zinc-blende gallium arsenide in F$\bar{4}$3m, No. 216, Pt$_\text{Ga}$, charge -2, spin 1/2, about Cs symmetry, nucleus: As with 4 Ga at 2.45 to 2.47 Å, 6.1 Å from the atom with the most spin, mean of 2 alike | PBEsol on HSE06 geometries | ⁷⁵As nuclear quadrupole coupling constant: -12.3 MHz | net unpaired spin inside the atomic Voronoi polyhedron: 0.025 electrons